Simulation summary

LDA gives a (11-20)-oriented surface of HfTiC2 [R-3m, #166] (7.8 Å film) a surface energy of 4.00 J/m2.
BLYP+D3(BJ) predicts that a (100)-oriented surface of CdZnTe2 [Pmn2_1, #31] (6.8 Å film) (remark: doubtful: it includes the strain energy of another functional's geometry) has a surface energy of 0.53 J/m2.
PET-OMat-S (machine-learned potential) predicts that a (11-20)-oriented surface of TiCrC2 [R-3m, #166] (7.3 Å film) has a surface energy of 2.51 J/m2.
PET-OMat-S (machine-learned potential) gives a (110)-oriented surface of delta′-Ti2N (4.4 Å film) a surface energy of 2.54 J/m2.
LDA (VWN) predicts that a (001)-oriented surface of MnS [Fm-3m, #225] (12.4 Å film) (remark: not the ground state; doubtful: it includes the strain energy of another functional's geometry) has a surface energy of 0.62 J/m2.
LDA predicts that a (11-20)-oriented surface of MnBi [P6_3/mmc, #194] (6.5 Å film) (remark: doubtful: it includes the strain energy of another functional's geometry) has a surface energy of 1.05 J/m2.
PBEsol gives the (001) surface of Ta2Mo [Fmmm] (20.4 Å film) (remark: doubtful: it includes the strain energy of another functional's geometry) a surface energy of 2.76 J/m2.
LDA gives a (11-20)-oriented surface of AlGa2As3 [P3m1, #156] (10.0 Å film) (remark: doubtful: it includes the strain energy of another functional's geometry) a surface energy of 0.85 J/m2.
PBEsol gives a (001)-oriented surface of Hf2ZrC3 [Immm, #71] (9.8 Å film) a surface energy of 3.88 J/m2.
PET-OMat-S (machine-learned potential) gives a (100)-oriented surface of NbGeSb [P4/nmm, #129] (5.5 Å film) a surface energy of 1.41 J/m2.
r²SCAN gives the (11-20) surface of Sc3AlN4 [R-3m] (4.7 Å film) a surface energy of 3.17 J/m2.
rigid-ion Morse (force field) predicts that a (100)-oriented surface of Mg3Zn2O5 [C2/m, #12] (8.7 Å film) has a surface energy of 2.77 J/m2.